orthorhombic In3AlPAs3 (Pmm2, orthorhombic) | DFT-LDA | volume 25.2 Å³/atom
tetragonal WPtCu (P4/nmm, tetragonal), under biaxial strain of -2% in the (110) plane | r2SCAN meta-GGA | volume 14.0 Å³/atom